DFT results

Formula  Symmetry  System  Theory  Shortest Br-N interatomic distance [Å]  Shortest Br-Zr interatomic distance [Å]  Distance from Br to the nearest ideal N lattice site (vacant) [Å]  Jump length λ of the bromine atom [Å]
ZrN  Fm-3m  interstitial bromine (Br_i) diffusion, resting state: Br_N + kicked-out N, values at the highest TS for 3D diffusion, Br coordination: 4 N + 4 Zr, off-lattice host N  r2SCAN meta-GGA  2.30  2.36  1.45  1.63